Calculated properties

Calculations on V_O defect in the interface region of a-HfO₂ on a-InGa₃Zn₂O₈ (d = 2.0 Å from interface 1 into a-HfO₂, first shell 3 Hf / 1 Zn) with HISS (remark: one site in one model; shallow levels aren't counted; includes a wider rearrangement of the stack; a lower structure may be missing) yield a most stable charge state over the full EF range of the a-InGa₃Zn₂O₈ bandgap of 2 e. With r2SCAN, we obtain for Al_Ga near the a-Al₂O₃/a-InGa₃Zn₂O₈ interface (2.1 Å into the a-InGa₃Zn₂O₈ from interface 1) (remark: one site in one model; shallow levels aren't counted) a most stable charge state over the full EF range of the a-InGa₃Zn₂O₈ bandgap of 0.00 e.